At the PBEsol level, Co at the Σ9 (114)[1$\bar{1}$0] symmetric tilt boundary in face-centred cubic Ir (occupying Ir lattice sites, 3.19 solutes per nm²) (remark: a lower structure may exist) shows a magnetic moment of the Co solute of 1.21 μ_B.
At the DD-PBE0 on HSE06 geometries level, As replacing In (AsIn) in indium(III) phosphide (+1 charge state, S = 1/2, nearly tetrahedral (Td) symmetry) shows a summed spin population Σρ(As) of 0.06 electrons, a summed spin population Σρ(In) of 0.11 electrons and a summed spin population Σρ(P) of 0.83 electrons.
At the PBEsol level, a single rhodium atom on the (0001) face of magnesium (remark: the same calculation in r2SCAN+rVV10 missed its lab check on metal adatoms) shows an atomic adsorption energy with respect to the isolated atom (negative means binding) of -5.109 eV.
According to PBEsol, monoclinic (P21/c) HfO2 with Y on 6.25% of the cation sites and compensating vacancies on 1.56% of the O sites (clamped to the polar phase's (001) plane at +3% biaxial strain, in its own lowest orientation, one quasi-random Hf30Y2O63 cell) (remark: not checked against measurements) has a total energy relative to the ferroelectric orthorhombic (Pca2_1) film of -112.6 meV per formula unit.
According to LDA, polar orthorhombic (Pca21) Hf$_{0.5}$Zr$_{0.5}$O$_{2}$ with Sr on 6.25% of the cation sites and compensating vacancies on 3.12% of the O sites (epitaxial constraint: polar phase (111), biaxial strain 0%, orientation of lowest energy for this phase, 1 SQS, Hf$_{15}$Zr$_{15}$Sr$_{2}$O$_{62}$) (remark: not checked against measurements) has a total energy relative to the ferroelectric orthorhombic (Pca2_1) film of 0.0 meV per formula unit.
According to r2SCAN, a Ga atom (neighbours O at 1.86, 1.87, 2.00 and 2.03 Å; H at 1.65 Å; nearest metal In at 3.05 Å; 1.65 Å from the defect) at an O vacancy holding one H (charge +1; as H on metal; the missing O was bonded to 1 In and 2 Ga; nearest metals Ga at 1.9 Å, In at 2.2 Å, Ga at 2.4 Å, Ga at 2.9 Å and Ga at 3.5 Å) in amorphous oxide of In and Ga in the atomic ratio 1:1 (remark: not checked against measurements; a learned potential made the glass; without the cell's charged background, about 0.2 eV higher per unit of positive charge; with the core hole its sign may differ) has an initial-state Ga 1s core-level shift (CLS) from the mean Ga binding energy in the defect-free film of 0.35 eV and a ΔE$_{B}$(Ga 1s, initial state) with respect to the same site in the defect-free cell of 0.43 eV.
According to PW6B95-D3(BJ)//ωB97X-D3(BJ), the entrance-channel complex of the gas-phase PtClF(CO)$_{2}$ + HF → PtF$_{2}$(CO)$_{2}$ + HCl protolysis (singlet state) (remark: not checked against measurements) has an enthalpy relative to the separated reactants at 298 K of -40.0 kJ/mol.
At the PBEsol level, elemental iron (Im$\bar{3}$m) ((123)[$\bar{1}$$\bar{1}$1] shear loading, all other σ$_{ij}$ = 0) shows a μ$_{tot}$ per 1-atom cell (shear strain γ = 17.5%) of 2.18 μ_B, a μ$_{tot}$ per 1-atom cell (shear strain γ = 18.7%) of 2.18 μ_B, a μ$_{tot}$ per 1-atom cell (shear strain γ = 21%) of 2.19 μ_B and a μ$_{tot}$ per 1-atom cell (shear strain γ = 24.5%) of 2.21 μ_B.
According to HSE06 on r2SCAN geometries, an O atom (neighbours Ga at 1.82 Å (which has 4 O), Zn at 2.01 Å (4 O), In at 2.28 Å (5 O), In at 2.46 Å (6 O); 3.28 Å from the defect) at an O vacancy (charge +2; the missing O was bonded to 3 In; nearest metals In at 2.3 Å, In at 2.4 Å, In at 2.5 Å, Zn at 3.2 Å and In at 3.4 Å) in non-crystalline In–Ga–Zn oxide with [In]:[Ga]:[Zn] = 2:1:2 (remark: such values missed their lab check; a learned potential made the glass; includes a lasting rearrangement of the glass) has a ¹⁷O C_Q of 3.15 MHz and an asymmetry parameter of the nuclear quadrupole interaction of 0.65.
According to harmonic transition-state theory on optB88-vdW//rev-vdW-DF2, the reaction CuI* → Cu* + I* on Al-terminated θ-CuAl2(001) precovered with 6.8 I per nm² (1.46 nm² cell) (remark: the same calculation in rev-vdW-DF2 missed its lab check on clean surfaces' barriers; the surface itself rearranges; an adsorbed atom has sunk below the surface; an adsorbed state may be short-lived; the saddle has no imaginary mode on a rigid slab; the saddle is mainly another motion than the bond's breaking; may be too fast, as any rise to the separated fragments isn't counted; a reactant or product has no intact minimum) has a log10 of the backward rate constant in site⁻¹ s⁻¹ at 300 °C and unit coverages of 9.2.
At the rev-vdW-DF2//r2SCAN+rVV10 level, octafluorocyclobutane adsorbed on fluorinated monoclinic ZrO2(-111), with 18.0 F per nm² (non-dissociative adsorption, θ = 0.75 nm⁻²) (remark: not checked against measurements; the surface is metastable, as it has a lower form) shows an electronic adsorption energy ΔE$_{ads}$, exothermic negative of -0.30 eV.
At the r2SCAN level, an In atom (bonded to 6 O; 2.66 Å from the defect) at interstitial H (charge -1; as a hydroxyl; nearest metals Ga at 2.5 Å, In at 2.7 Å, Ga at 2.9 Å, In at 2.9 Å and Ga at 3.1 Å) in amorphous In-Ga-Zn oxide (In:Ga:Zn = 2:3:1) (remark: such values missed their lab check, which had only other elements; a learned potential made the glass; metals trap two of the electrons, and in HSE06 such forms are almost never as stable as charge +1) shows a ¹¹⁵In quadrupolar coupling constant C_Q of -184 MHz and an asymmetry parameter of the nuclear quadrupole interaction of 0.60.